* tetragonal SrRh4P3 (No. 123): PBEsol density of states N(E) averaged over approximately EF ± 0.4 eV 0.375 states/eV per atom
* orthorhombic Sr2Pd3AsP2 (No. 71), neutral As interstitial, 32 atoms per supercell: r2SCAN density of states N(E) averaged over approximately EF ± 0.4 eV 0.313 states/eV per atom
* monoclinic In5GaN3PAs2 (No. 8): MS-B86bl density of states N(E) averaged over approximately EF ± 0.4 eV 0.112 states/eV per atom
* orthorhombic V5Ru6Zn (No. 65): LDA density of states N(E) averaged over approximately EF ± 0.4 eV 1.103 states/eV per atom
* monoclinic Ca4FeNi2C5 (No. 12): MGGAC (remark: not the ground state) density of states N(E) averaged over approximately EF ± 0.4 eV 0.275 states/eV per atom, spin polarisation near the Fermi level -23.51 %, largest local magnetic moment (spin contribution) 2.647 μB
* cubic AuIn2 (No. 225), Hg on the In site, sublattice concentration 1/16: PBEsol density of states N(E) averaged over approximately EF ± 0.4 eV 0.332 states/eV per atom
* tetragonal Ti8CO4 (No. 115): GFN1-xTB (tight binding) density of states N(E) averaged over approximately EF ± 0.4 eV 2.155 states/eV per atom
* trigonal Ca3Pd9B2Ge (No. 147), Cd on the Ca site (12-fold site), sublattice concentration 1/9: SOGGA density of states N(E) averaged over approximately EF ± 0.4 eV 0.340 states/eV per atom
* Ti5Co3 (P63/mcm), neutral Ti interstitial, 32-atom cell: r2SCAN+rVV10 density of states N(E) averaged over approximately EF ± 0.4 eV 0.878 states/eV per atom
* NaCl-type indium monoselenide, W on the In site, sublattice concentration 1/16: PBEsol density of states N(E) averaged over approximately EF ± 0.4 eV 0.378 states/eV per atom
* TiV3S8 (Immm): MS-PBEl density of states N(E) averaged over approximately EF ± 0.4 eV 0.644 states/eV per atom
* tetragonal In9Sn2Bi (No. 123), neutral In-on-Sn antisite, 24 atoms per supercell: HSE06 (remark: doubtful: the cells may differ in a second way, such as a distortion that only some of them made, so their differences needn't come from the stated change) density of states N(E) averaged over approximately EF ± 0.4 eV 0.435 states/eV per atom
* monoclinic ScTi2InC (No. 10): r2SCAN+SOC density of states N(E) averaged over approximately EF ± 0.4 eV 0.651 states/eV per atom
* triclinic Cr2TiNbN4 (No. 1), Cl on the N site (site 5 of 8), sublattice concentration 1/16: HSE06 density of states N(E) averaged over approximately EF ± 0.4 eV 0.215 states/eV per atom, spin polarisation near the Fermi level -8.04 %, total magnetization of the cell 0.373 μB, largest local magnetic moment (spin contribution) 2.709 μB
* trigonal WCoGe (No. 157), As on the Ge site (9-fold site), sublattice concentration 1/9: optB88-vdW density of states N(E) averaged over approximately EF ± 0.4 eV 1.040 states/eV per atom, spin polarisation near the Fermi level -11.08 %, total magnetization of the cell 6.061 μB, largest local magnetic moment (spin contribution) 0.545 μB
* trigonal Ti2CoNi2Si4 (No. 156): HSE06 density of states N(E) averaged over approximately EF ± 0.4 eV 0.226 states/eV per atom
* cubic Sc4Ge3 (No. 220), Si on the Ge site, sublattice concentration 1/12: LAK (remark: doubtful: the average over energy may be far from the value at the Fermi level itself, and can even change the other way) density of states N(E) averaged over approximately EF ± 0.4 eV 0.452 states/eV per atom
* CaLaPt2Ni6B2 (P6/mmm): PBEsol density of states N(E) averaged over approximately EF ± 0.4 eV 0.433 states/eV per atom
* hexagonal MgCu6Al (No. 187), neutral Mg-on-Cu antisite (site 2 of 2), 24 atoms per supercell: PBEsol density of states N(E) averaged over approximately EF ± 0.4 eV 0.306 states/eV per atom
* Mn3Si (Fm-3m): PBEsol (remark: doubtful) density of states N(E) averaged over approximately EF ± 0.4 eV 0.946 states/eV per atom, spin polarisation near the Fermi level 67.00 %, largest local magnetic moment (spin contribution) 2.192 μB; vs experimental value: ordered moment 0.19 μB (DO3, for Mn, A,C site)
* rhombohedral PtPd3In4 (No. 146), neutral missing Pt atom, 32 atoms per supercell: HSE12 (remark: doubtful) density of states N(E) averaged over approximately EF ± 0.4 eV 0.227 states/eV per atom
* tetragonal Sc4MoAl3 (No. 139): rVV10 density of states N(E) averaged over approximately EF ± 0.4 eV 0.705 states/eV per atom
* monoclinic MgCu9Sn2 (No. 12): HSE06 density of states N(E) averaged over approximately EF ± 0.4 eV 0.265 states/eV per atom
* cubic V2MoMn (No. 225): HSE12s density of states N(E) averaged over approximately EF ± 0.4 eV 0.600 states/eV per atom